1. RuGaCl6 (space group R-3), +3% biaxial strain in the (0001) plane: DFT-PBEsol density of states within about 0.2 eV of the Fermi level 0.539 states/eV per atom, spin polarisation near the Fermi level -60.96 %, largest spin moment on one atom 0.631 μB, energy relative to the unstrained cell 6.332 meV/atom, mean in-plane stress, positive in tension 1.558 GPa
2. CoNiCu2 (space group P-6m2, No. 187): hybrid DFT (HSE06) calculated band gap 0.00 eV
3. AgGe2P3 (space group Imm2): DFT (LDA) (remark: without LO-TO splitting) top optical phonon 398 cm-1
4. K2AuCuSe2 (space group C2/m), on the lattice of Rb2AuCuSe2: hybrid DFT (HSE06) calculated smallest direct gap 2.387 eV